single-layer InSe contacted by W(110) | r2SCAN+rVV10 (remark: the sheet didn't stay whole) | unrelaxed work of separation: 4.73 J/m² | spacing: 1.96 Å | work function of the contact: 5.03 eV | change of vacuum level on adding the sheet: 0.315 eV
monolayer PtS2 on TaSe2 | r2SCAN+rVV10 | unrelaxed work of separation: 0.315 J/m² | spacing: 3.12 Å | work function of the contact: 5.62 eV | change of vacuum level on adding the sheet: -0.00771 eV
single-layer ZrS2 contacted by Nb(100) | r2SCAN+rVV10 (remark: the sheet didn't stay whole) | unrelaxed work of separation: 3.08 J/m² | spacing: 1.73 Å | work function of the contact: 3.70 eV | change of vacuum level on adding the sheet: 1.53 eV
single-layer MoSe2 contacted by TaN(110) | r2SCAN+rVV10 | unrelaxed work of separation: 1.43 J/m² | spacing: 2.57 Å | work function of the contact: 4.38 eV | change of vacuum level on adding the sheet: -0.00760 eV
single-layer WSe2 contacted by W(110) | r2SCAN+rVV10 | unrelaxed work of separation: 1.21 J/m² | spacing: 2.56 Å | work function of the contact: 4.96 eV | change of vacuum level on adding the sheet: -0.779 eV
monolayer MoTe2 on Au(111) | r2SCAN+rVV10 | unrelaxed work of separation: 0.784 J/m² | spacing: 2.84 Å | work function of the contact: 5.15 eV | change of vacuum level on adding the sheet: -0.856 eV
single-layer ZrS2 contacted by graphite | r2SCAN+rVV10 | unrelaxed work of separation: 0.309 J/m² | spacing: 3.36 Å | work function of the contact: 4.35 eV | change of vacuum level on adding the sheet: 0.963 eV
monolayer MoSe2 on Tl(10-10) | r2SCAN+rVV10 | unrelaxed work of separation: 0.417 J/m² | spacing: 3.03 Å | work function of the contact: 3.67 eV | change of vacuum level on adding the sheet: 0.555 eV
single-layer ZrNCl contacted by Co(0001) | r2SCAN+rVV10 | unrelaxed work of separation: 0.338 J/m² | spacing: 3.29 Å | work function of the contact: 5.22 eV | change of vacuum level on adding the sheet: -0.428 eV
single-layer SnS2 contacted by Rh(111) | r2SCAN+rVV10 (remark: the sheet didn't stay whole) | unrelaxed work of separation: 2.78 J/m² | spacing: 1.94 Å | work function of the contact: 5.21 eV | change of vacuum level on adding the sheet: 0.0973 eV
monolayer PbI2 on Au(111) | r2SCAN+rVV10 | unrelaxed work of separation: 0.395 J/m² | spacing: 3.08 Å | work function of the contact: 5.19 eV | change of vacuum level on adding the sheet: -0.789 eV
single-layer SnS2 contacted by As(0001) | r2SCAN+rVV10 | unrelaxed work of separation: 0.336 J/m² | spacing: 2.91 Å | work function of the contact: 4.25 eV | change of vacuum level on adding the sheet: 0.880 eV